Calculated properties

* bixbyite In2O3 [Ia-3], defect pair of W at the In position and C at the O position, charge +3, C1 symmetry, local vibrational mode: the 2nd highest of 2 found about its light atoms: r²SCAN fraction of the mode's kinetic energy localized on the defect's C atom 0.45, mode kinetic energy fraction on O at 1.52 Å from the defect's C 0.44, angle between ⟨111⟩ and the displacement of the defect C atom 16 degrees
* a 5-layer stack of MoS2 in AbA BcB AbA BcB CaC stacking, sites lettered from the bottom, anions in capitals: LDA (remark: not checked against measurements) interlayer spacing between layers 1 and 2 from the bottom (nearest atomic planes) 2.889 angstrom, interlayer spacing between layers 2 and 3 from the bottom (nearest atomic planes) 2.900 angstrom, interlayer spacing between layers 3 and 4 from the bottom (nearest atomic planes) 2.900 angstrom, interlayer spacing between layers 4 and 5 from the bottom (nearest atomic planes) 2.890 angstrom
* Zr [P63/mmc], substitutional Au solute on the Zr site at the (0001) deformation fault (I2): r²SCAN (remark: not checked against measurements) segregation energy at the site closest to the fault plane (negative = bound) -0.107 eV, segregation energy at the lowest-energy site near the fault (negative = bound) -0.224 eV
* EtOH adsorbed on diamond(100)-(2×1), with one H on each dimer atom, not dissociated, surface concentration 0.99E14 cm-2: r2SCAN+rVV10 net Bader charge of the adsorbate -0.01 e, E_vac(after adsorption) − E_vac(before adsorption) -0.04 eV